Computed values

Q: What does SCAN+rVV10 give for TeBr3 [Cm] (P = 1.5 GPa)?
A: The volume is 31.0 Å³/atom.

Task: estimate the DFT-HSE06 result for V2Ni3 [I4/mmm] (with the lattice vectors of V2Pd3).
Answer: density of states within about 0.2 eV of the Fermi level 0.764 states/eV per atom